Sr2MgGa2As4 [C2/m] by r2SCAN -> formation energy -0.85 eV per atom
GeSiO4 [Pmmm], F_O center (next to 3 Ge), 1/32 substitution by r²SCAN+rVV10 (remark: doubtful: it includes the strain energy of another functional's geometry) -> substitution energy 2.91 eV
Al2SnSe [I-42d] by r2SCAN -> shear modulus (Hill average) 28.19 GPa, Young's modulus (Hill average) 71.72 GPa, elastic constant C11 75.94 GPa, elastic constant C12 43.03 GPa, elastic constant C13 38.49 GPa, elastic constant C33 80.58 GPa
ZrSn2S2Se4, sheet by r2SCAN (remark: doubtful) -> ionization potential 6.37 eV